DFT results

With r2SCAN, we obtain for monoclinic KPS in P2_1/m, monoclinic (remark: doubtful) an electron effective mass m* of 0.38 m_e. With PBEsol, we obtain for orthorhombic ordered Cd0.5Hg0.25Zn0.25S in Pmm2, orthorhombic a mean atomic volume of 23.3 Å^3/atom. With LDA, we obtain for AgAlSn in F-43m a bulk modulus B of 80 GPa. Calculations on tetragonal LiTi2 in I4/mmm, tetragonal with r2SCAN+SOC yield an E_f of 0.15 eV/atom. With PBEsol, we obtain for tetragonal KHI2 in I4/mcm, tetragonal (remark: doubtful) an electron effective mass m* of 0.29 m_e. With WC, we obtain for CuAgIn in Cc (remark: doubtful: the cell and its end members may not have kept one structure) an enthalpy of mixing ΔH_mix from the C2/c end members Ag2In and Cu2In of 17.12 meV/atom. Calculations on tetragonal zirconium monoxide in P4/nmm, tetragonal with HSE06 yield a calculated bandgap of 0.00 eV. Calculations on cubic GaPtNb in F-43m, cubic (+2% uniaxial strain along [001], other dimensions held) with PBEsol yield a calculated bandgap of 0.40 eV. Calculations on orthorhombic ordered Sn0.25Ge0.75 in Cmcm, orthorhombic with HSE06 (remark: doubtful: it includes the strain energy of another functional's geometry) yield an E_f of 0.04 eV/atom. Calculations on monoclinic PdLiKO2 in C2/m, monoclinic with TASK yield an electron effective mass m* of 1.94 m_e. Calculations on orthorhombic ordered In0.75Al0.25P0.5Sb0.5 in Pmm2, orthorhombic with optPBE-vdW (remark: without LO-TO splitting) yield a maximum zone-center phonon frequency (no LO-TO splitting) of 340 1/cm. Calculations on Zr3RhAl3Sn2 in P-62m with r2SCAN yield a N(E) within ~0.2 eV of EF of 0.800 states/eV per atom. With PET-OMAD-S (machine-learned potential), we obtain for monoclinic ZnBr3 in C2, monoclinic (remark: without LO-TO splitting) a maximum zone-center phonon frequency (no LO-TO splitting) of 223 1/cm. With r2SCAN0+SOC, we obtain for ZnHg3S4 in I-42m a calculated minimum direct band gap of 1.855 eV. With PBEsol, we obtain for Mg3BN3 in P63/mmc a lowest zone-centre optic mode frequency (negative when imaginary) of 49.24 1/cm. With LDA, we obtain for monoclinic ordered Mg0.5Hg0.5SnAsP in C2, monoclinic a mean atomic volume of 25.5 Å^3/atom. With HSE06+D3(BJ), we obtain for monoclinic PoSe2 in C2/m, monoclinic a max. Γ phonon freq. (computed cell) of 219.6 1/cm. Calculations on orthorhombic ordered Hg0.25Zn0.75Se0.75Te0.25 in Pmm2, orthorhombic with PET-OMAD-S (machine-learned potential) yield a bulk modulus B of 56 GPa. With r2SCAN, we obtain for rhombohedral Ag2Mo in R-3m, rhombohedral a mean atomic volume of 16.5 Å^3/atom. With rev-vdW-DF2, we obtain for tetragonal AlZn4La6Si in I4/mmm, tetragonal (remark: doubtful: it includes the strain energy of another functional's geometry) an E_f of -0.37 eV/atom. With rev-vdW-DF2, we obtain for cubic IrSrCsH6 in F-43m, cubic a calculated bandgap of 2.83 eV. Calculations on monoclinic La3NOSe2 in C2/m, monoclinic with SevenNet-0 (machine-learned potential) yield a θD from elastic constants of 222.6 K. Calculations on AlB2 in P6/mmm with r2SCAN yield a C33 of 417.6 GPa, a C44 of 46.91 GPa and a VRH Poisson's ratio of 0.227. With PET-OMAD-S (machine-learned potential), we obtain for MgBePb2As4 in I-4 a mean atomic volume of 25.7 Å^3/atom.